DFT results

Calculations on Pb2GaNbO6 in Amm2, #38 with LDA yield a mean atomic volume of 12.3 Å^3/atom.